triclinic CaSrN$_2$H (P$\bar{1}$) / r2SCAN meta-GGA / crystal density 3.210 g cm⁻³ / mean NN distance 1.934 Å / lattice parameter a 4.143 Å / cell parameter along the b axis 6.367 Å / lattice constant c 6.579 Å / mean Sr–neighbor distance (7 nearest neighbors) 2.582 Å
tetragonal Ni$_2$Ta$_3$ (I4/mmm) / EAM (force field) / VRH shear modulus G 32.23 GPa / Hill-averaged Young's modulus 89.68 GPa / elastic stiffness coefficient c$_{11}$ 140.2 GPa / elastic stiffness coefficient c$_{12}$ 132.2 GPa / elastic stiffness coefficient c$_{13}$ 127.2 GPa / elastic stiffness coefficient c$_{33}$ 207.8 GPa
rhombohedral Al$_5$P$_3$AsSb (R3m) / r²SCAN+SOC / V/N 22.6 Å³/atom
tetragonal GaInLa$_2$ (P4/mmm) / r2SCAN meta-GGA / lattice parameter a 3.840 Å / lattice constant c 7.831 Å / crystal density 6.649 g cm⁻³ / mean NN distance 3.316 Å
Ca3Ag2Si (P4/mmm) / HSE06 hybrid DFT / DOS near E$_F$ (about ±0.2 eV) 0.416 states/eV per atom
PdSe2 (Pa-3), +1.5% biaxial strain in the (001) plane / DFT (PBEsol) / crystal density 7.466 g cm⁻³ / mean NN distance 2.481 Å / largest Se–ligand distance in the first coordination shell 2.604 Å; vs experiment: unstrained PdSe2 (distorted pyrite-type orthorhombic, Pbca): density = 6.77 g/cm³
ScTiNi4Al2 (P4/mmm) / BLYP / V/N 13.9 Å³/atom
Ag2InGaBr4I4 (P1) / r²SCAN+D3(BJ)-ATM (remark: doubtful: it includes the strain energy of another functional's geometry) / mixing energy relative to AgGaBr$_2$I$_2$ and AgInBr$_2$I$_2$ in the P1 structure 0.868 meV atom⁻¹
Sc6SnSiO2 (Fm-3m) / DFT-LDA / calculated energy band gap 0.00 eV
Ti2CuSn (P4/mmm) / HSE06 hybrid DFT / softest optical mode frequency at q = 0 (negative if unstable) 118.8 cm-1
monoclinic Au$_2$KCs$_3$As$_2$ (Pm) / DFT (PBEsol) / electron effective mass m* 0.39 m_0
V2Co (I4/mcm), on the lattice of Ta2Co / DFT (PBEsol) / softest optical mode frequency at q = 0 (negative if unstable) 76.87 cm-1
NbCoGe (P4/nmm) / r2SCAN meta-GGA / DOS near E$_F$ (about ±0.2 eV) 0.397 states/eV per atom
orthorhombic Cd$_2$Mg$_2$CsAs$_3$ (Pmmm) / r2SCAN meta-GGA / ΔE$_f$ -0.61 eV atom⁻¹
orthorhombic TaTi$_2$ (Cmcm) / DFT (PBEsol) / V/N 17.1 Å³/atom
hexagonal Zn$_4$LaBa (P6/mmm) / r2SCAN meta-GGA / c-axis resistivity–mean free path product 36.71 10⁻¹⁶ Ω m²